## Cs2SrSnI6 (cesium strontium tin iodide) [P21/c]
r2SCAN meta-GGA results
net magnetic moment: 0.00 μB per atom

## chalcopyrite-type zinc germanium diphosphide
r2SCAN+rVV10 results
net magnetic moment: 0.00 μB per atom

## GeNbO4 [Pc]
r2SCAN meta-GGA results
net magnetic moment: 0.00 μB per atom

## CoHfO3 (cobalt hafnium oxide) [Pnma]
r2SCAN+U results
net magnetic moment: 0.00 μB per atom